## single Cl-for-O substitution in a low-density model of amorphous InGaZnO4 at 5.24 g/cm³, at an O site originally bonded to Ga at 1.82 Å, Zn at 1.90 Å, In at 2.11 Å
r2SCAN results
remark: a learned potential made the glass; not checked against measurements; one site in one model; in a larger cell the conduction band may take its electrons; the ion has left its site, so it's more like an interstitial near a neutral vacancy
(-/+) transition level below the conduction band: -0.38 eV